Crystal, Space group, Case, Method, Remark, Density of states N(E) averaged over approximately EF ± 0.2 eV [states/eV per atom]
SnPt2Si, Pmn21, "(1 0 0) face, slab thickness = 5.4 Å", r²SCAN, doubtful, 0.422
NiPdGeSi, Pmn21, "(1 0 0) face, slab thickness = 3.5 Å", GGA-PBE, -, 0.513